First-principles data

Compound; Space group; Theory; Bulk modulus [GPa]
SrCa2Zn2Si2; R-3m; PBEsol; 40
Hg2Mo2Ni3Ir; I4mm; r2SCAN; 186